Calculated properties

monoclinic TiMoSe4 (Cm, no. 8), atomically thin sheet, 1 layer / r2SCAN+D3(BJ) / mean nearest-neighbour distance: 2.531 angstrom / thickness excluding van der Waals radii: 3.313 angstrom / lattice parameter along the a axis: 3.361 angstrom / length of lattice vector b: 5.910 angstrom
rhombohedral PtFeO2 (R-3m, no. 166) / HSE / calculated band gap: 0.00 eV
triclinic CdZn5S2Se4 (P1, no. 1), silver incorporated on the zinc sublattice (site 5 of 5), 1 in 10 / MS-PBEl (remark: doubtful: the moment doesn't fit the electron count, so bands are partly filled on this k-mesh) / net magnetic moment of the simulation cell (spin only): 0.553 μB / largest on-site spin moment: 0.113 μB
Sr3Ga3Ge2TaO14 (P321), Fe substituting for Ge, 1 in 4 / TM (remark: doubtful: it includes the strain energy of another functional's geometry) / ΔE_sub: 2.84 eV
tetragonal Ti2PtNi2 (P4/mbm, no. 127), (100) surface plane, 13.4 Å film / GGA-PBEsol / mean density of states in a window of roughly ±0.2 eV centred on EF: 0.721 states/eV per atom
monoclinic La2YIn3Se6 (C2/m, no. 12) / PET-OMAD-S (machine-learned potential) / compression modulus: 41 GPa
InAl2C (P63/mmc), (10-10) surface, 13.5 Å film / HSE / mean density of states in a window of roughly ±0.2 eV centred on EF: 0.184 states/eV per atom
HfZrNbN3 (P-6m2), neutral Zr vacancy, 48-atom cell, from the pure elements / PET-OMat-S (machine-learned potential) / defect formation enthalpy ΔHf: 2.86 eV
tetragonal Zr4CN3 (P4/mmm, no. 123) / GGA-PBEsol / mean density of states in a window of roughly ±0.4 eV centred on EF: 0.294 states/eV per atom
tetragonal FePd2Ni5 (I4/mmm, no. 139), (100) surface plane, 9.1 Å film / GGA-PBEsol / mean nearest-neighbour distance: 2.425 angstrom / vertical distance between the film's topmost and bottommost nuclei: 7.616 angstrom / smallest interatomic separation: 2.351 angstrom
orthorhombic Al10Ge2O19 (Cmc2_1, no. 36), phosphorus incorporated on the oxygen sublattice (site 15 of 15), 1 in 38 / DFT-LDA (remark: doubtful: the moment doesn't fit the electron count, so bands are partly filled on this k-mesh) / net magnetic moment of the simulation cell (spin only): 0.500 μB / largest on-site spin moment: 0.158 μB
HfZr2TiN4 (I-4m2) / PBEsol+DMFT / largest paramagnetic-state d-shell local moment at long times: 0.190 μB / maximum short-time (τ = 0) d-shell moment: 1.453 μB
Ta4MoSSe9 (R3m), neutral S-on-Se antisite (site 2 of 9), 45-atom cell / r2SCAN+D3(BJ)-ATM+SOC / mean density of states in a window of roughly ±0.4 eV centred on EF: 0.499 states/eV per atom
orthorhombic Ru2CuAl3 (Pmma, no. 51), (001) surface plane, 12.6 Å film / r2SCAN+SOC / mean density of states in a window of roughly ±0.2 eV centred on EF: 0.594 states/eV per atom
tetragonal NaLiTe (P4/nmm, no. 129), (100) surface plane, 9.0 Å film / PET-OMAD-S (machine-learned potential) / specific surface energy: 0.41 J m⁻²
orthorhombic KTlSe3 (Cmc2_1, no. 36), (110) surface plane, 12.0 Å film / TASK / valence band maximum below the vacuum level: 4.66 eV
tetragonal PtNiCu2 (I-4m2, no. 119), cobalt incorporated on the copper sublattice (site 1 of 2), 25% Co / HSE / degree of spin polarisation around EF: -33.87 % / net magnetic moment of the simulation cell (spin only): 4.332 μB / largest on-site spin moment: 2.340 μB
monoclinic CuTeSeCl (P2_1/c, no. 14) / DFT-LDA / directionally averaged hole effective mass (harmonic mean): 2.069 m₀
orthorhombic RbKPtTe2 (Imm2, no. 44) / r²SCAN (remark: doubtful) / directionally averaged hole effective mass (harmonic mean): 1.605 m₀
PbSn2Te3 (Immm), (010) surface, 12.7 Å film / HSE / calculated band gap: 0.99 eV
cubic Ti6Ga2Se (Fm-3m, no. 225) / r²SCAN / volume per atom: 17.7 Å³/atom
tetragonal K2TlFeO4 (I-4, no. 82) / N12 (remark: not the ground state) / elastic stiffness coefficient c44: 25.61 GPa / largest on-site spin moment: 3.639 μB / polycrystalline Poisson's ratio ν (Hill average): 0.366 / isotropic aggregate VP: 3.624 km/s / polycrystalline transverse sound velocity: 1.664 km/s / elastic Debye temperature θD: 214.9 K
hexagonal MgScGa (P6_3/mmc, no. 194), (10-10) surface plane, 8.2 Å film / r²SCAN / WF: 3.84 eV
rhombohedral Ti3TaNb3C7 (R3m, no. 160) / optB88-vdW (remark: doubtful: it includes the strain energy of another functional's geometry) / formation energy from the elements: -0.86 eV per atom
tetragonal Hf3FeRh2 (P4/mmm, no. 123), (101) surface plane, 11.9 Å film / r²SCAN / mean density of states in a window of roughly ±0.2 eV centred on EF: 0.619 states/eV per atom / degree of spin polarisation around EF: 8.31 % / largest on-site spin moment: 1.562 μB
cubic Ta3Sn (Pm-3n, no. 223), hafnium incorporated on the tantalum sublattice, 1 in 24 / r²SCAN / mean density of states in a window of roughly ±0.4 eV centred on EF: 0.943 states/eV per atom
tetragonal Y3ScAg2 (P4/mmm, no. 123), (110) surface plane, 7.5 Å film / GGA-PBEsol / specific surface energy: 1.10 J m⁻²
Mn2CoGe (F-43m) / PBEsol+DMFT / largest paramagnetic-state d-shell local moment at long times: 3.326 μB / maximum short-time (τ = 0) d-shell moment: 3.528 μB
Ti2V2C3N (R-3m), Sn substituting for V, 1 in 8 / r2SCAN+SOC / mean density of states in a window of roughly ±0.4 eV centred on EF: 0.425 states/eV per atom
tetragonal MgAgSn (I4/mmm, no. 139) / r²SCAN / calculated band gap: 0.00 eV
SnSi7 (I-42m), As substituting for Sn, 1 in 4 / SCAN (remark: doubtful: it includes the strain energy of another functional's geometry) / ΔE_sub: 0.04 eV
Ba4SrCaO6 (C2/m) / r²SCAN (remark: doubtful) / directionally averaged hole effective mass (harmonic mean): 0.965 m₀